formula	system	functional	remark	result
a-Al$_2$O$_3$ (7.2 OH/nm²)	surface Al atom (bonded to 4 O, and to N of the adsorbate; 1.5 Å below the adsorbate-free surface's top heavy atom) beside intact adsorbed NH, surface concentration Γ = 0.90 nm⁻²	PBEsol ΔSCF on r2SCAN+rVV10 geometries	one small patch, and a learned potential made the glass; the surface is metastable, as it has a lower form; at best metastable, as a reacted form is lower; a bond of the surface opens	ΔE$_B$(Al 2p3/2) relative to the substrate line 0.72 eV
clean (110)-oriented RuAl surface	surface Al atom (bonded to 6 Ru and 4 Al, and to Cl and Si of the adsorbate; level with the adsorbate-free surface's top heavy atom) beside reacted SiCl2 (split into ClSi (on Al and Ru) and Cl (on Al and Ru)), surface concentration Γ = 1.00 nm⁻²	r2SCAN ΔSCF on r2SCAN+rVV10 geometries	its lab check passed, but had no case like this; other products may be lower	ΔE$_B$(Al 2p3/2) relative to the substrate line 1.00 eV; ΔBE_initial(Al 2p3/2) vs. substrate peak 1.02 eV; final-state contribution to the Al 2p3/2 core-level shift relative to the substrate peak -0.02 eV
clean (10$\bar{1}$0)-oriented AlN surface	Al atom (in C2H6Al; bonded to 2 C, and to 2 N of the surface) of reacted AlMe3 (split into C2H6Al (on Al and N) and CH3 (on Al)), surface concentration Γ = 1.08 nm⁻²	HSE06 ΔSCF on r2SCAN+rVV10 geometries	its lab check passed, but had no case like this; other products may be lower	ΔE$_B$(Al 2p3/2) relative to the substrate line 1.09 eV
clean (110)-oriented NiAl surface	surface Al atom (bonded to 6 Ni and 2 Al, and to Cl of the adsorbate; 0.2 Å above the adsorbate-free surface's top heavy atom; one of 2 alike) beside intact adsorbed GaCl3, surface concentration Γ = 1.08 nm⁻²	r2SCAN ΔSCF on r2SCAN+rVV10 geometries	its lab check passed, but had no case like this; at best metastable, as a reacted form is lower	ΔE$_B$(Al 2p3/2) relative to the substrate line 0.51 eV; ΔBE_initial(Al 2p3/2) vs. substrate peak 0.62 eV; final-state contribution to the Al 2p3/2 core-level shift relative to the substrate peak -0.11 eV